First-principles data

LiICl2 [#166] by HSE03 (remark: doubtful) -> harmonic mean of the directional hole effective masses 2.085 m_0
CdSiCl6 [#148] by SG4 -> harmonic mean of the directional hole effective masses 1.811 m_0, Voigt–Reuss–Hill shear modulus 16.25 GPa, E_VRH 40.85 GPa, c11 43.66 GPa, c12 11.74 GPa
CsCdGaCl6 [#149] by PBEsol (remark: doubtful) -> harmonic mean of the directional hole effective masses 3.231 m_0
CaAg2Te2 [P-3m1] by PBEsol -> harmonic mean of the directional hole effective masses 0.210 m_0, Voigt–Reuss–Hill shear modulus 14.18 GPa, E_VRH 38.89 GPa, c11 76.51 GPa, c12 40.75 GPa
Sb6WO12 [R-3] by PBEsol -> harmonic mean of the directional hole effective masses 1.117 m_0, Voigt–Reuss–Hill shear modulus 17.01 GPa, E_VRH 43.46 GPa, c11 48.51 GPa, c12 20.09 GPa, c13 13.80 GPa
Cu2CdSiS2Se2 [#42] by LDA -> harmonic mean of the directional hole effective masses 0.391 m_0
YLuVAsO8 [I-4m2] by r²SCAN+D3(BJ)-ATM -> harmonic mean of the directional hole effective masses 4.104 m_0, largest normal-mode wavenumber at the simulation cell's Brillouin-zone center 927.6 cm⁻¹, mixing enthalpy with respect to I-4m2 Y2VAsO8 and I-4m2 Lu2VAsO8 6.910 meV per atom
AgH2N [#113] by r²SCAN+rVV10 (remark: doubtful: the gap is so narrow that the bands may be inverted) -> harmonic mean of the directional hole effective masses 2.034 m_0
Mg2HgZnSe4 [#25] by r²SCAN+D3(BJ) (remark: doubtful) -> harmonic mean of the directional hole effective masses 0.426 m_0
Tl3TaTe4 [I-43m] by SOGGA11 -> harmonic mean of the directional hole effective masses 1.912 m_0
CsRbSbF5 [#38] by LDA (remark: doubtful) -> harmonic mean of the directional hole effective masses 8.123 m_0
CdSc2SeTe3 [P1] by PBEsol -> harmonic mean of the directional hole effective masses 1.553 m_0, Voigt–Reuss–Hill shear modulus 6.79 GPa, E_VRH 18.30 GPa, isotropic Poisson ratio (VRH) 0.348, polycrystalline longitudinal sound velocity 2.487 km/s